Simulation summary

rVV10 run on triclinic C₁₄H₄S₁₂ [P1̄] (remark: doubtful) finished: electron effective mass = 2.46 electron masses
GLLB-SC run on triclinic silica [P1], uniaxial ε_[100] = +2%, ε⊥ = 0 finished: electron effective mass = 0.64 electron masses; vs expt.: SiO2 (amorphous): electron mass = 0.5 m_e (film, tunnelling effective mass, thermally grown thin oxide, Fowler-Nordheim tunnelling)
DFT (PBEsol) run on tetragonal Ag₂ZnSiS₄ [I4̄], ε_biax = -1.5% in the (001) plane finished: electron effective mass = 0.19 electron masses
DFT (r2SCAN) run on tetragonal Sr₂TiPtO₆ [I4/m] (remark: doubtful) finished: electron effective mass = 0.38 electron masses